{"formula": "Hf2NiGa3", "sg": "R-3m", "xc": "DFT (PBEsol)", "electron-phonon resistivity at 300 K [uOhm cm]": 34.7}